DFT results

DFT-LDA gives TaVSi4 (P2, monoclinic) a shortest bond length from Si to its first coordination sphere of 2.436 Å and a d_max from Si to its first coordination shell of 3.211 Å.